First-principles data

| compound | symmetry | system | method | ²⁷Al CQ [MHz] | atomic spin population (Voronoi partitioning) [electrons] |
|---|---|---|---|---|---|
| wurtzite AlN | P63mc | Pt on Al's site, charge -2, spin 1/2, about C1 symmetry, nucleus: Al with 4 N at 1.80 to 1.91 Å, 3.0 Å from the atom with the most spin | PBEsol on HSE06 geometries | -6.59 | 0.013 |